DFT results

| crystal | symmetry | case | functional | remark | result | expt. |
|---|---|---|---|---|---|---|
| Ca$_3$Y | Cmmm, No. 65 | 4 GPa | TPSS | - | density of states within about 0.2 eV of the Fermi level 1.668 states/eV per atom; mean Fermi velocity 1.631 10⁵ m/s | - |
| SrCrO$_2$ | P4/mmm, No. 123 | - | v2-sregTM | not the ground state | density of states within about 0.2 eV of the Fermi level 0.637 states/eV per atom; mean Fermi velocity 2.373 10⁵ m/s; spin polarisation near the Fermi level 72.22 %; largest spin moment on one atom 2.730 μB | - |
| Mn$_4$N$_3$ | I4/mmm, No. 139 | - | vdW-DF2 | - | density of states within about 0.2 eV of the Fermi level 0.779 states/eV per atom; spin polarisation near the Fermi level 5.84 %; largest spin moment on one atom 2.221 μB | - |
| NbPd$_2$ | Immm, No. 71 | (001) biaxial strain, ε$_∥$ = +2.4%, ε$_⊥$ = 0 | rMS-RPBEl | - | density of states within about 0.2 eV of the Fermi level 0.659 states/eV per atom; mean Fermi velocity 5.123 10⁵ m/s | - |
| Pd$_2$PtC$_2$ | C2, No. 5 | - | mBEEF | - | density of states within about 0.2 eV of the Fermi level 0.431 states/eV per atom | - |
| Sc3CoPt2 | P4/mmm | +1.5% biaxial strain in the (001) plane | DFT (LDA) | - | density of states within about 0.2 eV of the Fermi level 0.696 states/eV per atom | - |
| ordered Ge$_{1.5}$Si$_{1.5}$C | Pm, No. 6 | (001) biaxial strain, ε$_∥$ = +1.5%, ε$_⊥$ = 0 | hybrid DFT (HSE06) | - | density of states within about 0.2 eV of the Fermi level 0.063 states/eV per atom | - |
| plutonium monoantimonide (PuSb) | P4/mmm, No. 123 | - | hybrid DFT (HSE06) | - | density of states within about 0.2 eV of the Fermi level 0.861 states/eV per atom; spin polarisation near the Fermi level 53.89 %; largest spin moment on one atom 5.164 μB | PuSb (Fm-3m): ordered moment = 0.63 μB (for Pu) |